Calculations on LaTiSn3 (P63/mmc) with r2SCAN yield a N(EF) including spin-orbit coupling of 0.29 per eV per atom. Calculations on HfTi2Se4 (C2/m) with r2SCAN yield a N(EF) including spin-orbit coupling of 0.35 per eV per atom.